Computed values

A Mo(Ge) center in tetragonal GeO2 (charge 0, spin 1, about D2h symmetry, nucleus: Ge with 6 O at 1.88 to 1.90 Å, 3.45 Å from the atom with the most spin, mean of 4 alike) was studied in PBEsol on HSE06 geometries, where its quadrupole coupling eQVzz/h of ⁷³Ge equals 12.7 MHz and its net spin on the atom (in its Voronoi cell) equals 0.006 electrons.